Computed values

Calculations on ZnMoN<sub>2</sub> (P-6m2, hexagonal) with HSE yield a calculated E<sub>gap</sub> of 0.00 eV.
With HSE, we obtain for Ho5O5Br3Cl2 (P4/n) (remark: 4f levels left out) a calculated E<sub>gap</sub> of 5.91 eV.
Calculations on LiCuAl<sub>2</sub>Se<sub>4</sub> (I-4, tetragonal) with DD-RSH-CAM with spin-orbit coupling yield a calculated E<sub>gap</sub> of 3.80 eV.
With HSE, we obtain for brannerite-type magnesium metavanadate a calculated E<sub>gap</sub> of 4.06 eV.
Calculations on Ac<sub>3</sub>SbSe<sub>3</sub> (C2, monoclinic) with r²SCAN+rVV10 yield a calculated E<sub>gap</sub> of 0.90 eV.
Calculations on α-NaMnO2 (C2/m) with GGA-PBE yield a calculated E<sub>gap</sub> of 1.64 eV.
With HSE, we obtain for Ba<sub>5</sub>PHF<sub>8</sub> (P4mm, tetragonal) a calculated E<sub>gap</sub> of 2.78 eV.
With r²SCAN+U, we obtain for orthorhombic TlMnPO4 (Pna2_1, orthorhombic) a calculated E<sub>gap</sub> of 3.17 eV.
Calculations on caesium tetrachloroaluminate (P4/n, tetragonal) with HSE yield a calculated E<sub>gap</sub> of 6.84 eV.
With DD-RSH-CAM, we obtain for lithium tetrahydridoborate (Cmc2<sub>1</sub>, orthorhombic) a calculated E<sub>gap</sub> of 10.26 eV.
With HSE, we obtain for Sn2P2S6 (C2/c) a calculated E<sub>gap</sub> of 2.89 eV.
With r²SCANh, we obtain for thallium magnesium trifluoride (R-3, rhombohedral) a calculated E<sub>gap</sub> of 4.60 eV.
With r²SCAN+rVV10, we obtain for ZnPt(CN)<sub>6</sub> (Fm-3m, cubic) a calculated E<sub>gap</sub> of 5.42 eV.
Calculations on CdSe2O5 (C2/c) with r²SCAN+rVV10 yield a calculated E<sub>gap</sub> of 3.61 eV.
With GGA-PBE, we obtain for Co<sub>2</sub>CrAl (Fm-3m, cubic) a calculated E<sub>gap</sub> of 0.00 eV. When Co2CrAl (Fm-3m) is measured, the band gap is 0 eV (L2_1, metallic, no gap).
Calculations on CuCdO<sub>2</sub> (C2, monoclinic) with HSE yield a calculated E<sub>gap</sub> of 1.92 eV.
Calculations on Mg2HgF6 (R3) with HSE yield a calculated E<sub>gap</sub> of 5.12 eV.
Calculations on anti-Ruddlesden–Popper Ca<sub>4</sub>As<sub>2</sub>O (I4/mmm, tetragonal) with GW (G0W0@r²SCAN) yield a calculated E<sub>gap</sub> of 2.61 eV.
With HSEsol, we obtain for Cs<sub>2</sub>MgPd<sub>2</sub>Se<sub>4</sub> (Fmmm, orthorhombic) a calculated E<sub>gap</sub> of 1.58 eV.
Calculations on sodium beryllium borate fluoride (P2<sub>1</sub>, monoclinic) with HSE yield a calculated E<sub>gap</sub> of 8.11 eV.
With HSE, we obtain for ReBeP (I4mm) a calculated E<sub>gap</sub> of 0.00 eV.
With r²SCAN, we obtain for Li<sub>3</sub>BeBrF<sub>4</sub> (R3m, rhombohedral) a calculated E<sub>gap</sub> of 6.56 eV.
With r²SCAN+U, we obtain for CoCr2O7 (C2) a calculated E<sub>gap</sub> of 1.96 eV.
Calculations on LuIr<sub>3</sub>B (Pm-3m, cubic) with GGA-PBE yield a calculated E<sub>gap</sub> of 0.00 eV.
Calculations on Ba2SiS4 (Pnma) with DD-r²SCANH with spin-orbit coupling yield a calculated E<sub>gap</sub> of 4.86 eV.
With r²SCAN+U, we obtain for Na2Cd2O3 (F-43m) a calculated E<sub>gap</sub> of 0.13 eV.
With HSE, we obtain for Cs3Au3Sb2 (Cccm) a calculated E<sub>gap</sub> of 1.66 eV.
Calculations on Fr<sub>2</sub>NaLaCl<sub>6</sub> (Fm-3m, cubic) with r²SCAN0 yield a calculated E<sub>gap</sub> of 7.51 eV.
Calculations on NaBiSeS (Cc) with HSE06+D3 yield a calculated E<sub>gap</sub> of 1.16 eV.
Calculations on CsAuHg (P4/nmm, tetragonal) with HSE yield a calculated E<sub>gap</sub> of 0.17 eV.
With HSE, we obtain for TlAgTe2 (I-42d) a calculated E<sub>gap</sub> of 0.11 eV. When TlAgTe2 (phase not stated) is measured, the band gap is 0.6 eV.
Calculations on CuVF7 (Cmcm) with r²SCAN+U yield a calculated E<sub>gap</sub> of 1.18 eV.